Calculated properties

- IrBe2 in I4/mmm: rev-vdW-DF2 formation energy -0.52 eV/atom
- Tl2AgAl3Si3O12 in P3: DD-RSH-CAM with spin-orbit coupling computed excess of the least direct gap over the band gap by DD-RSH-CAM 0.38 eV
- LaScNb6O12 in P-31m, gap: own, wavelength: 1550, thickness: 500: r²SCAN with independent particles and r²SCANh's gap spread of the onset of absorption between polarisations 0.54 eV, absorption coefficient at 1550 nm 0.00 per μm, limiting solar efficiency of a film 500 nm thick 24.1 %, electronic permittivity by independent particles 8.18
- KTaMoO6 in P3: DFT-r2SCAN bulk modulus 52 GPa